DFT results

| crystal | symmetry | system | theory | remark | specific surface energy [J/m²] |
|---|---|---|---|---|---|
| AuZnGe(110) | #216 | 6.4 Å thick film | optPBE-vdW | doubtful: it includes the strain energy of another functional's geometry | 0.76 |
| Pd₂Te(001) | #139 | 12.3 Å thick film | r2SCAN meta-GGA | - | 1.14 |
| FeIr₂(001) | #12 | 12.1 Å thick film | HSE12s | not the ground state; doubtful: it includes the strain energy of another functional's geometry | 2.84 |
| Ba₂CdB₂O₆(100) | #12 | 12.7 Å thick film | MACE-MPA-0 (machine-learned potential) | - | 0.73 |
| Cd2Zn3S4Se | Imm2 | (100) surface, 3.9 Å film | HISS | doubtful: it includes the strain energy of another functional's geometry | 0.36 |
| Rb2CaCl2I2 | I4/mmm | (100) surface, 5.3 Å film | GGA-PBEsol | - | 0.17 |
| thallium nickelate(100) | #62 | 8.0 Å thick film | r2SCAN meta-GGA | - | 1.14 |
| monoclinic germanium dioxide(001) | - | 9.6 Å thick film | HSE06 hybrid DFT | - | 1.23 |
| NaIrS₂(101̄0) | #164 | 15.7 Å thick film | HSE06 hybrid DFT | - | 0.92 |
| ThCuPO(100) | #129 | 3.9 Å thick film | HSE06 hybrid DFT | doubtful: it includes the strain energy of another functional's geometry | 1.27 |
| AgMnSe₂(112̄0) | #164 | 7.5 Å thick film | r2SCAN meta-GGA | - | 0.46 |
| CaIrPtSi2 | P4/nmm | (100) surface, 6.1 Å film | optB86b-vdW | doubtful: it includes the strain energy of another functional's geometry | 1.69 |